| crystal | system | functional | remark | infrared intensity gained (per cell, as that of one line of the same height) [km/mol] |
|---|---|---|---|---|
| otherwise H-passivated (110) surface of Si | gain peak (mostly the Ge-H stretch of GeH bonded to Ge and two Si) in the infrared difference spectrum (after less before, reacting groups only, field normal to the surface, 20 cm-1 line width) of the step AsH3(g) → AsH2* + H* (at two bonded surface atoms (bare Ge and bare Ge)), 1.3 nm² cell | r2SCAN+rVV10 | not checked against measurements; the product may have lower forms | 11 |
| clean (100) face of germanium with p(2×2)-ordered buckled dimers | gain peak (mostly the C-H stretch of CH3 bonded to N; the higher in wavenumber of 2 such) in the infrared difference spectrum (after less before, reacting groups only, field normal to the surface, 20 cm-1 line width) of the step Hf(NMe2)4 → Hf(NMe2)3* + NMe2*, 1.3 nm² cell | r2SCAN+rVV10 | not checked against measurements; the product may have lower forms | 4.5 |